Simulation summary

Formula & Symmetry & Case & Method & Remark & Result \\
\hline
HfO8SiZr2 & I-4, #82 & - & MACE-MPA-0 (machine-learned potential) & - & C11 318.3 GPa; C12 224.2 GPa; C13 125.2 GPa; C33 302.7 GPa; C44 -1.43 GPa \\
MnCoPt4Al2 & R-3m & - & PET-OMat-S (machine-learned potential) & - & C11 233.4 GPa; C12 171.4 GPa; C13 125.1 GPa; C33 264.7 GPa; C44 -15.94 GPa \\
Br2GeLa2 & R-3m, #166 & same cell size and shape as La2GeI2 & r²SCAN+D3(BJ) & - & C11 54.57 GPa; C12 10.24 GPa; C13 -1.69 GPa; C33 1.42 GPa; C44 -7.63 GPa \\
AlP3Sb2 & P-6m2, #187 & - & MACE-MPA-0 (machine-learned potential) & - & C11 44.00 GPa; C12 65.39 GPa; C13 32.13 GPa; C33 69.69 GPa; C44 11.48 GPa \\
CoCu3 & Fm-3m, #225 & - & SevenNet-l3i5 (machine-learned potential) & not the ground state & C11 138.7 GPa; C12 156.7 GPa; C44 92.98 GPa \\
CuInO & P4_322, #95 & - & MACE-MPA-0 (machine-learned potential) & - & C11 59.21 GPa; C12 47.24 GPa; C13 36.16 GPa; C33 55.83 GPa; C44 11.72 GPa \\
Al3RuTi4 & Im-3m, #229 & - & GGA-PBEsol & doubtful: the cell is unstable against strain in DFT & C11 115.8 GPa; C12 153.8 GPa; C44 80.46 GPa \\
body-centered cubic gold & - & - & MACE-MPA-0 (machine-learned potential) & - & C11 132.6 GPa; C12 142.6 GPa; C44 51.93 GPa \\
Ag2InO5Ta & P4mm, #99 & - & CHGNet 0.3.0 (machine-learned potential) & - & C11 55.07 GPa; C12 243.0 GPa; C13 55.13 GPa; C33 81.10 GPa; C44 -4.46 GPa \\
AlHfW & P-6m2, #187 & - & GGA-PBEsol & doubtful: the cell is unstable against strain in DFT & C11 287.9 GPa; C12 146.7 GPa; C13 41.77 GPa; C33 392.0 GPa; C44 -17.46 GPa \\
BCo2LaO6 & R32, #155 & - & MACE-MPA-0 (machine-learned potential) & - & C11 163.0 GPa; C12 184.7 GPa; C13 83.75 GPa; C33 142.7 GPa; C44 0.30 GPa \\
AgLaOSe & P3m1, #156 & - & MACE-MPA-0 (machine-learned potential) & doubtful & C11 93.68 GPa; C12 127.5 GPa; C13 17.07 GPa; C33 111.0 GPa; C44 6.61 GPa \\
Fe2Co3Mn3 & R-3m & - & SevenNet-0 (machine-learned potential) & - & C11 184.1 GPa; C12 25.95 GPa; C13 -11.75 GPa; C33 208.5 GPa; C44 30.30 GPa \\
zinc-blende lead(II) selenide & - & - & MACE-MPA-0 (machine-learned potential) & doubtful: the cell is unstable against strain in DFT & C11 43.09 GPa; C12 35.31 GPa; C44 0.28 GPa \\
C2SiZr & R3m, #160 & - & GGA-PBEsol & doubtful: the cell is unstable against strain in DFT & C11 283.5 GPa; C12 93.79 GPa; C13 96.72 GPa; C33 362.4 GPa; C44 -18.51 GPa \\
LaLuO3 & P3m1 & - & MACE-MPA-0 (machine-learned potential) & - & C11 169.3 GPa; C12 150.2 GPa; C13 74.77 GPa; C33 147.1 GPa; C44 49.54 GPa \\